Relaxed structures from a DFT study of Cl on O's site next to N on O's site in ZrO2 (P21/c); on the O site with 3 Zr at a mean 2.09 Å and the O site with 3 Zr at a mean 2.09 Å

They can include metastable forms, forms that only their symmetry keeps from distorting, and reference structures, such as a clean host or a free molecule. Many lattices were held, and may come from another functional. Learned potentials proposed many of the starting structures, and made any amorphous part.

A supercell with the defect (1 Cl, 1 N, 94 O and 48 Zr atoms, charge +1, net moment 1 μB), relaxed in HSE06:
144
Lattice="-4.2917 -10.4497 -5.2508 4.2917 -10.4497 5.2508 -11.1685 5.2249 5.2802" pbc="T T T"
Zr -3.351 -10.203 -3.73
O -4.949 -9.134 -2.769
O -4.472 -11.803 -2.479
O -4.532 -6.611 -2.516
O -2.617 -14.793 -1.814
O -7.775 -9.585 -1.847
O -2.625 -9.571 -1.82
O -2.802 -4.497 -1.724
Zr -6.052 -10.675 -1.53
Zr -6.131 -5.531 -1.533
Zr -3.808 -13.297 -1.067
Zr -8.992 -8.083 -1.093
Zr -3.822 -8.072 -1.094
O -2.085 -17.412 -0.817
O -7.238 -12.177 -0.814
O -2.093 -12.176 -0.794
O -7.279 -7.001 -0.784
O -2.082 -6.998 -0.804
O -12.413 -6.935 -0.78
O -0.169 -19.541 -0.149
O -5.389 -14.427 -0.106
O -0.227 -14.393 -0.112
O -10.553 -9.173 -0.102
O -5.389 -9.205 -0.123
O -0.222 -9.184 -0.115
O -5.538 -4.046 -0.085
O -0.228 -3.974 -0.076
O -10.546 -3.95 -0.098
O -4.923 -11.729 0.134
O -10.081 -6.494 0.141
O -4.941 -6.54 0.127
O -3.066 -13.957 0.816
O -8.217 -8.743 0.812
O -3.061 -8.73 0.813
O -13.336 -3.465 0.839
O -8.252 -3.475 0.844
N -3.08 -3.46 0.777
Zr -1.337 -18.068 1.09
Zr -6.489 -12.831 1.112
Zr -1.347 -12.837 1.082
Zr -11.646 -7.613 1.126
Zr -6.511 -7.636 1.123
Zr -1.334 -7.632 1.107
Zr -11.613 -2.374 1.146
Zr -6.543 -2.39 1.147
Zr -1.23 -2.426 1.193
Zr -4.273 -15.463 1.536
Zr 0.901 -15.462 1.545
Zr -4.25 -10.236 1.53
Zr 0.941 -10.218 1.494
Zr 0.924 -5.021 1.533
Zr -4.235 0.194 1.521
Zr -9.4 -10.229 1.559
Zr -4.29 -5.067 1.558
Zr -9.407 -5.012 1.554
O -2.574 -16.605 1.825
O -2.538 -11.333 1.822
O -7.68 -6.103 1.832
O -2.529 -6.109 1.817
O -7.697 -0.866 1.842
O -2.508 -0.933 1.757
O -7.682 -11.339 1.854
O -12.825 -6.098 1.853
O -0.77 -14.387 2.495
O -5.828 -14.324 2.518
O -10.963 -9.092 2.535
O -5.816 -9.112 2.522
O -0.632 -9.116 2.519
O -10.964 -3.871 2.539
O -5.821 -3.881 2.524
O -0.642 -3.888 2.544
O -5.809 1.33 2.511
O -0.233 -11.836 2.731
O -5.363 -1.343 2.748
O -5.367 -17.034 2.763
O -10.495 -11.761 2.771
O -5.35 -11.792 2.766
O -10.506 -6.566 2.776
O -5.373 -6.588 2.766
O -0.201 -6.573 2.75
O -10.524 -1.324 2.785
O -8.638 -14.771 3.442
O -3.531 -14.827 3.446
O -3.491 -9.573 3.441
O 1.707 -9.602 3.433
O -3.507 -4.371 3.45
O -8.643 -9.57 3.47
O -8.654 -4.35 3.475
O -8.643 0.915 3.453
Zr -6.922 -15.887 3.748
Zr -1.783 -10.671 3.716
Zr -6.898 -10.643 3.745
Zr -1.777 -5.462 3.737
Zr -6.923 -0.2 3.731
Zr -12.064 -10.653 3.761
Zr -12.069 -5.443 3.756
Zr -6.935 -5.443 3.754
Zr -12.117 -0.226 3.778
Cl 2.412 -12.498 3.926
Zr 0.153 -13.417 4.134
Zr -4.672 -2.833 4.148
Zr -4.685 -13.286 4.165
Zr -9.748 -13.202 4.178
Zr -9.826 -8.052 4.186
Zr -4.68 -8.058 4.173
Zr 0.482 -8.068 4.157
Zr -9.839 -2.818 4.177
Zr -9.835 2.417 4.178
O -8.084 -6.997 4.443
O -8.11 -1.712 4.447
O -2.94 -12.208 4.453
O -8.073 -12.142 4.497
O -2.951 -6.971 4.453
O -1.079 -9.22 5.14
O -6.238 -3.944 5.136
O -6.251 -9.162 5.166
O -0.629 -11.786 5.37
O -10.93 -11.688 5.405
O -5.768 -11.7 5.401
O -10.927 -6.482 5.397
O -5.763 -6.485 5.372
O -0.629 -6.522 5.375
O -10.952 -1.266 5.402
O -5.779 -1.249 5.374
O -10.966 4.026 5.391
O 1.253 -8.755 6.034
O -3.905 -3.48 6.047
O -3.919 -8.718 6.072
O -9.104 -3.406 6.097
O -9.096 1.759 6.086
O -9.101 -8.665 6.155
Zr -7.349 -2.345 6.329
Zr -7.355 -7.575 6.378
Zr -2.194 -7.632 6.362
Zr -5.053 -5.004 6.749
Zr -5.128 -10.202 6.812
O -8.395 -5.885 6.902
O -8.537 -11.302 7.108
O -3.359 -6.094 7.069
O -8.512 -0.846 7.085
O -6.606 -3.798 7.738
O -6.687 -9.075 7.804
O -6.154 -6.508 7.994
Zr -7.597 -5.169 8.881
